Calculated properties

r2SCAN meta-GGA run on Re3Ru (Imm2), [001] axis strained uniaxially by -2.4% finished: maximum first-shell Re–neighbour separation r_max = 2.764 angstrom, mean ε_trans = 0.680 %
r2SCAN+rVV10 run on HfRe2S3Se2Te (Cm), -2.4% (001) biaxial strain finished: maximum first-shell Re–neighbour separation r_max = 2.674 angstrom, out-of-plane strain ε⊥ for the (001) orientation = 1.685 %